DFT results

| Formula | Symmetry | Case | Functional | Remark | Work function Φ [eV] |
|---|---|---|---|---|---|
| tetragonal MgTi2Ir2(101) slab | P4/mbm | 10.9 Å thin film | r2SCAN | - | 3.76 |
| hexagonal V4GeSiN2(11-20) slab | P-6m2 | 5.9 Å thin film | PBEsol | - | 4.04 |
| tetragonal ZrNiCuSi2(100) slab | I-4m2 | 7.4 Å thin film | HSE06 | - | 4.42 |
| hexagonal TaNiCu(11-20) slab | P-6m2 | 8.3 Å thin film | PBEsol | - | 4.85 |
| trigonal TaSeTe | P3m1 | two-dimensional crystal, 1-layer | r2SCAN+D3(BJ) | doubtful | 4.75 |
| orthorhombic RhCo5Ni2(100) slab | Pmmn | 10.1 Å thin film | r2SCAN | - | 4.90 |
| monoclinic PtPd5(100) slab | C2/m | 9.0 Å thin film | r2SCAN+SOC | - | 5.31 |
| orthorhombic YAsO(100) slab | Imm2 | 9.8 Å thin film | HSE06 | doubtful: the cell's symmetry or starting geometry may have kept it from a lower structure | 4.05 |
| tetragonal Hf2Zr2NbN5(110) slab | I4mm | 9.0 Å thin film | r2SCAN | - | 2.17 |
| rhombohedral Ti2Ni2Zn3(10-11) slab | R-3m | 10.7 Å thin film | vdW-DF2 | - | 3.72 |
| tetragonal MgLaCuGa2(100) slab | I-4m2 | 8.5 Å thin film | HSE06 | - | 3.08 |
| Ba2Ag3In6 | P-62m | (10-10) surface, 7.4 Å film | HISS | - | 2.99 |